Computed values

Within PBEsol ΔSCF on r2SCAN+rVV10 geometries, a C atom (bonded to 3 H and Al, and to Zr of the surface) of intact adsorbed AlMe2Cl on bare monoclinic ZrO2(-111) (coverage 0.75 per nm²) (remark: not checked against measurements) is found to have a core-level C 1s binding-energy shift (relative to C bonded to 3 H and Al in gaseous AlMe2Cl) of -1.35 eV.
Within r2SCAN ΔSCF on r2SCAN+rVV10 geometries, a C atom (in a molecule with no bond to the surface; bonded to 3 H and Si; one of 3 alike) of intact adsorbed SiMe3F on amorphous SiO2 bearing 4.1 OH groups per square nanometer (adsorption density 0.69 nm⁻²) (remark: not checked against measurements; one small patch, and a learned potential made the glass; the surface is metastable, as it has a lower form) is found to have a core-level C 1s binding-energy shift (relative to C bonded to 3 H and Si in gaseous SiMe3F) of -0.80 eV, an initial-state part of the C 1s shift (relative to C bonded to 3 H and Si in gaseous SiMe3F) of 0.02 eV and a final-state (screening) part of the C 1s shift (relative to C bonded to 3 H and Si in gaseous SiMe3F) of -0.82 eV.
A C atom (bonded to H, 2 C and Mo; C-C 1.45 to 1.48 Å, C-Mo 2.27 Å) of intact adsorbed Mo(C6H6)2 on clean (110) surface of tungsten (adsorption density 0.88 nm⁻²) was studied in r2SCAN ΔSCF on r2SCAN+rVV10 geometries (remark: not checked against measurements; partly dissociated, with a bond stretched by over 18%), where its core-level C 1s binding-energy shift (relative to C bonded to H, 2 C and Mo in gaseous Mo(C6H6)2, after adding the adsorbate-free surface's work function) equals -1.37 eV, its initial-state part of the C 1s shift (relative to C bonded to H, 2 C and Mo in gaseous Mo(C6H6)2, after adding the adsorbate-free surface's work function) equals 1.08 eV and its final-state (screening) part of the C 1s shift (relative to C bonded to H, 2 C and Mo in gaseous Mo(C6H6)2, after adding the adsorbate-free surface's work function) equals -2.45 eV.
Within r2SCAN ΔSCF on r2SCAN+rVV10 geometries, a C atom (bonded to 3 H and N; one of 8 alike) of intact adsorbed Zr(NMe2)4 on clean (001)-oriented C54 TiSi2 surface (adsorption density 0.64 nm⁻²) (remark: not checked against measurements; the thin slab distorts; the surface is metastable, as it has a lower form; a bond of the surface opens) is found to have a core-level C 1s binding-energy shift (relative to C bonded to 3 H and N in gaseous Zr(NMe2)4, a mean over 8 such atoms, after adding the adsorbate-free surface's work function) of -1.21 eV, an initial-state part of the C 1s shift (relative to C bonded to 3 H and N in gaseous Zr(NMe2)4, a mean over 8 such atoms, after adding the adsorbate-free surface's work function) of 0.77 eV and a final-state (screening) part of the C 1s shift (relative to C bonded to 3 H and N in gaseous Zr(NMe2)4, a mean over 8 such atoms, after adding the adsorbate-free surface's work function) of -1.98 eV.